Simulation summary

## pristine Cu(111), reaction [C5H7O2]* + Ru(PhEt)(Et-chd) → [C5H7O2]Ru(PhEt)* + Et-chd (Ru(PhEt)(Et-chd) = (1-ethyl-1,4-cyclohexadiene)(ethylbenzene)ruthenium) at a full inhibitor layer of acetylacetone (enol) (bound by Hacac → C5H7O2* + ½ H2; 2.7 per nm²), 1.48 nm² surface unit cell, gas-phase pressure of 10 Pa
transition-state theory on optB88-vdW//r2SCAN+rVV10 results
remark: not checked against measurements; from a constrained structure, not a true saddle; the true top may be higher; with estimated vibrations
log10(net TOF / s⁻¹) at 150 °C, without competing reactions: -7.2
log10(net TOF / s⁻¹) at 250 °C, without competing reactions: -5.7
log10(net TOF / s⁻¹) at 350 °C, without competing reactions: -4.7

## pristine Ru(0001), reaction Ru(acac)3 → C15H20O6Ru* + H* (by C-H scission; Ru(acac)3 = tris(acetylacetonato)ruthenium) at a full inhibitor layer of acetic acid (bound by AcOH → C2H3O2* + ½ H2; 7.6 per nm²), 1.57 nm² supercell
rev-vdW-DF2//r2SCAN+rVV10 results
remark: not checked against measurements; a product has no bond to the surface, and might desorb; the inhibitors move aside, over an unknown barrier
energy of the adsorbed products relative to the separated reactants: 0.90 eV

## hydroxylated (0001) surface of wurtzite ZnO with 5.6 bridging OH groups per nm², reaction HfCl4 → HfCl3* + Cl* at a full inhibitor layer of (dimethylamino)trimethylsilane (bound by SiMe3(NMe2) + H* → SiC3H9* + C2H7N; 2.8 per nm²), less one molecule per cell,, 1.44 nm² supercell
optB88-vdW//r2SCAN+rVV10 results
remark: not checked against measurements; the polar slab has an unscreened field
E_TS − E(separated reactants): -2.96 eV
energy barrier with respect to the adsorbed state: 0.48 eV
energy of the adsorbed products relative to the separated reactants: -3.08 eV

## (101) face of α-cristobalite (SiO₂) bearing 4.9 chlorine atoms per square nanometer, reaction MoOCl4 → MoOCl3* + Cl* (opening one of the surface's Si-O bonds), 1.63 nm² supercell
r2SCAN+rVV10 results
length of the new Mo-O bond in the product: 1.89 Å
length of the new Cl-Si bond in the product: 2.02 Å

## amorphous HfO₂ with 6.7 OH per 100 Å² of surface, reaction O-H* + Hf(MeCp)2Me2 → O-Hf(MeCp)Me2* + MeCpH (Hf(MeCp)2Me2 = dimethylbis(methylcyclopentadienyl)hafnium) at a full inhibitor layer of acetylacetone (enol) (bound by Hacac + OH* → C5H7O2* + H2O; 3.3 per nm²), 1.19 nm² surface unit cell, gas-phase pressure of 10 Pa
transition-state theory on r2SCAN+rVV10 results
remark: not checked against measurements; from a constrained structure, not a true saddle; one patch of a glass that a learned potential made; with estimated vibrations
log10 A (s⁻¹), reaction from the adsorbed state, 250 °C: 11.9
log k (base 10, k in s⁻¹) for the surface reaction from the adsorbed state at 250 °C: -33.9

## TiN(111) ending in a complete oxygen layer at the would-be nitrogen sites, with every third O atom bonded to H, reaction O-H* + Hf(MeCp)2Me(OMe) → O-Hf(MeCp)2(OMe)* + CH4 (Hf(MeCp)2Me(OMe) = methoxo(methyl)bis(methylcyclopentadienyl)hafnium), 1.62 nm² supercell
RPBE//r2SCAN+rVV10 results
remark: r2SCAN+rVV10 missed its lab check on barriers; a lower path may exist
energy barrier with respect to the adsorbed state: 1.22 eV
E_TS − E(separated reactants): 1.53 eV

## O-precovered Mo(110) (θ = 0.5 ML, threefold hollows, 2×1 structure), reaction MoO2Cl2 → MoO2Cl* + Cl* at a full inhibitor layer of (dimethylamino)trimethylsilane (bound by SiMe3(NMe2) → SiC3H9* + C2H6N*; 1.1 per nm²), 1.82 nm² supercell
r2SCAN+rVV10 results
remark: not checked against measurements; from a constrained structure, not a true saddle; the inhibitors move aside, over an unknown barrier
E_TS − E(separated reactants): -2.39 eV
energy barrier with respect to the adsorbed state: 0.05 eV
increase in TS energy caused by the inhibitor, relative to the uninhibited surface, each at its best site: -0.26 eV

## Cu₂O(100) model of the Cu native oxide, with 5.6 bridging OH sites per nm², reaction O-[C6H11]* + Ru(EtCp)2 → O-Ru(EtCp)* + [C6H11]EtCp (Ru(EtCp)2 = bis(ethylcyclopentadienyl)ruthenium) at a full inhibitor layer of 3-hexyne (bound by hexyne + H* → C6H11*; 2.8 per nm²), 1.43 nm² supercell
rev-vdW-DF2//r2SCAN+rVV10 results
remark: not checked against measurements; from a constrained structure, not a true saddle
E_TS − E(separated reactants): 4.45 eV
energy barrier with respect to the adsorbed state: 5.08 eV

## bare W(110), reaction MoCl5 → MoCl4* + Cl* at a full inhibitor layer of octylphosphonic acid (bound by OctPO3H2 → PC8H18O3* + ½ H2; 5.4 per nm²), 1.48 nm² cell, gas at 10 Pa
transition-state theory on optB88-vdW//r2SCAN+rVV10 results
remark: not checked against measurements; an inhibitor lifts off the surface, over an unknown barrier; each molecule is taken to wait as the bound ion; from a constrained structure, not a true saddle; includes a rearrangement of the surface; the adsorbed precursor is ionized, so this holds only at about one per cell; the inhibitors move aside, over an unknown barrier; the top may be a constrained point on the way into the layer; with estimated vibrations
log10(net TOF / s⁻¹) at 250 °C, without competing reactions: -11.8
log10(net TOF / s⁻¹) at 400 °C, without competing reactions: -7.6
log10(net TOF / s⁻¹) at 550 °C, without competing reactions: -6.5

## pristine Pt(111), reaction C4H7O* → C3H7* + CO* at a full inhibitor layer of butanal (bound by butanal → C4H7O* + ½ H2; 5.4 per nm²), 1.67 nm² supercell
transition-state theory on r2SCAN+rVV10 results
remark: this method missed its lab check on layers' densities and losses; the reference surface relaxed to a lower form; with estimated vibrations
forward Arrhenius parameter lg(A/s⁻¹) at 250 °C: 13.4
log10 of the forward reaction rate constant in s⁻¹, T = 250 °C: -2.1

## dimerized Si(100)-(2×1) slab bearing one NH₂ per dimer along one side of the row and one H per dimer along the other, reaction Si-H* + MoCl5 → Si-Cl* + MoHCl4, 1.18 nm² supercell
r2SCAN+rVV10 results
remark: this method missed its lab check on barriers; includes a rearrangement of the surface; the adsorbed molecule has a nearly broken bond
energy barrier with respect to the adsorbed state: 1.73 eV

## clean NiAl(110), reaction Ru(tmm)(CO)3 → Ru(tmm)(CO)2* + CO* (Ru(tmm)(CO)3 = tricarbonyl(trimethylenemethane)ruthenium), 0.92 nm² supercell
rev-vdW-DF2//r2SCAN+rVV10 results
remark: r2SCAN+rVV10 missed its lab check on barriers; a higher saddle may lie on the way; a lower path may exist; the adsorbed molecule has a nearly broken bond
energy barrier with respect to the adsorbed state: 0.79 eV

## distorted bare cubic TaN(100) surface, reaction Ru(acac)3 → C15H20O6Ru* + H* (by C-H scission, on the surface's metal atoms; Ru(acac)3 = tris(acetylacetonato)ruthenium), 1.54 nm² surface unit cell, gas-phase pressure of 10 Pa
transition-state theory on r2SCAN+rVV10 results
remark: this method missed its lab check on sticking probabilities; crowded by its periodic images; the adsorbed molecule has a nearly broken bond; the ideal slab's distortion is peculiar to this cell; with estimated vibrations
log10 A (s⁻¹), reaction from the adsorbed state, 250 °C: 12.0
log k (base 10, k in s⁻¹) for the surface reaction from the adsorbed state at 250 °C: 5.1

## hydroxylated ZrO₂(-111) in the monoclinic phase, with 4.5 bridging OH/nm², MoCl5 adsorbed on a full inhibitor layer of ethanol (bound by EtOH + OH* → C2H5O* + H2O; 4.5 per nm²), less one molecule per cell,, 1.33 nm² supercell
r2SCAN+rVV10 results
remark: not checked against measurements; includes a rearrangement of the surface
molecular E_ads, negative for exothermic adsorption: -1.87 eV

## bare CoSi2(111), ending in a Si-Co-Si trilayer, reaction Hf(NMe2)4 → C8H23HfN4* + H* (by C-H scission; Hf(NMe2)4 = tetrakis(dimethylamido)hafnium) at a full inhibitor layer of butanethiol (bound by BuSH → C4H9S* + H*; 3.6 per nm²), less one molecule per cell,, 1.10 nm² cell
r2SCAN+rVV10 results
remark: not checked against measurements; other bonds change too
energy of the adsorbed products relative to the separated reactants: -0.47 eV

## bare W(110) versus hydroxylated rutile SnO2(110), with 4.7 terminal OH and 4.7 bridging OH per nm², initial uptake of tetrakis(dimethylamido)hafnium with no inhibitor, p_precursor = 10 Pa
transition-state theory on rev-vdW-DF2//r2SCAN+rVV10 (no better than guessing on published processes) results
remark: this method missed its lab check on sticking probabilities; first steps on ideal surfaces, not a film's selectivity; this approach missed its lab check on selectivity; uptake on SnO2 may be too high; uptake on W(110) may be too high
log10(R_W(110)/R_SnO₂) for uptake at 150 °C: 0.0
log10(R_W(110)/R_SnO₂) for uptake at 250 °C: 0.0
log10(R_W(110)/R_SnO₂) for uptake at 350 °C: 0.0

## β-Si3N4(0001) with 6.0 OH and 6.0 NH per nm², carrying the product of O-H* + Ru(cymene)(chd) → O-Ru(cymene)(chd·H)*, reaction Ru(cymene)(chd·H)* + H2 → Ru(chd·H)(H2)* + cymene, 1.50 nm² surface unit cell, gas-phase pressure of 10 Pa
transition-state theory on rev-vdW-DF2//r2SCAN+rVV10 results
remark: not checked against measurements; a lower path may exist; from a constrained structure, not a true saddle; the slab has a lower form; with estimated vibrations
log k (base 10, k in s⁻¹) for the surface reaction from the adsorbed state at 250 °C: -2.3

## W(110), with half a layer of O in threefold hollows (2×1) versus amorphous SiO2 with 4.1 OH per nm², initial uptake of MoOCl4 with no inhibitor, precursor at 10 Pa
transition-state theory on optB88-vdW//r2SCAN+rVV10 (no better than guessing on published processes) results
remark: r2SCAN+rVV10 missed its lab check on sticking probabilities; first steps on ideal surfaces, not a film's selectivity; one patch of a glass that a learned potential made; the slab has a lower form; this approach missed its lab check on selectivity; uptake on O-covered W may be too high
log₁₀ of the ratio of uptake rates, O-covered W to SiO₂, at 250 °C: 1.1
log₁₀ of the ratio of uptake rates, O-covered W to SiO₂, at 400 °C: 1.9
log₁₀ of the ratio of uptake rates, O-covered W to SiO₂, at 550 °C: 2.3

## wurtzite CoO(0001) with 5.7 bridging OH per nm² (a model of cobalt's native oxide), reaction Ru(EtCp)2 → C14H17Ru* + H* (by C-H scission, and then H2O leaves to the gas; Ru(EtCp)2 = bis(ethylcyclopentadienyl)ruthenium) at a full inhibitor layer of 3-hexyne (bound by hexyne + H* → C6H11*; 2.8 per nm²), 1.40 nm² cell
r2SCAN+rVV10 results
remark: not checked against measurements; from a constrained structure, not a true saddle; the highest top is that of the by-product's leaving; the true top may be higher
E_TS − E(separated reactants): 2.16 eV
energy barrier with respect to the adsorbed state: 2.83 eV
energy of an earlier top, at which the bonds change (relative to the separated reactants): 1.94 eV

## native oxide of molybdenum, modeled as amorphous MoO₃ with 4.1 OH per nm², reaction [C4H9S]* + Ru(tmm)(CO)3 → [C4H9S]Ru(tmm)(CO)2* + CO (Ru(tmm)(CO)3 = tricarbonyl(trimethylenemethane)ruthenium) at a full inhibitor layer of butanethiol (bound by BuSH + OH* → C4H9S* + H2O; 4.1 per nm²), less one molecule per cell,, 1.46 nm² supercell
rev-vdW-DF2//r2SCAN+rVV10 results
remark: not checked against measurements; one patch of a glass that a learned potential made
energy of the adsorbed products relative to the separated reactants: 0.69 eV
reaction energy from the separated reactants to the separated products: 0.52 eV